DFT results

## theta-Al2O3 in C2/m, Si–Mg defect pair (Si_Al–Mg_Al), charge -1, spin 1/2, on the Al site with 4 O at a mean 1.77 Å and the Al site with 6 O at a mean 1.93 Å, about C1 symmetry, nucleus: Al with 6 O at 1.86 to 2.00 Å, 3.27 Å from the atom with the most spin
DFT-HSE06 results
remark: this charge is never the stable one; the isotropic part lacks core polarization
a_iso(²⁷Al): 47.9 MHz
²⁷Al anisotropic hyperfine constant b (A∥ = a + 2b): 2.21 MHz